First-principles data

With MS-PBEl, we obtain for Nb$_2$RuNi (space group P4/mmm, #123) a computed bandgap of 0.0 eV.